Computed values

Compound & Symmetry & Functional & Formation energy per atom [eV/atom] \\
\hline
AlIn5As3PSb2 & #6 & r2SCAN meta-GGA & -0.33 \\